Computed values

Task: estimate the DFT-r2SCAN result for an O atom (bonded to 1 Ga and 2 Zn; to 1 In, 1 Ga and 2 Zn without the defect; 3.09 Å from the defect) at interstitial H (charge -1; as a hydroxyl; nearest metals Zn at 2.4 Å, Zn at 2.5 Å, Zn at 2.6 Å, In at 3.1 Å and Ga at 3.3 Å) in amorphous InGaZnO4 of low density (5.24 g/cm³) (remark: not checked against measurements; a learned potential made the glass; metals trap two of the electrons, and in HSE06 such forms are almost never as stable as charge +1; includes a lasting rearrangement of the glass; without the cell's charged background, about 0.2 eV higher per unit of positive charge; with the core hole its sign may differ).
Answer: initial-state O 1s binding-energy shift (relative to its element's mean in the defect-free film) -0.56 eV and initial-state O 1s binding-energy shift (relative to the same atom without the defect) -0.70 eV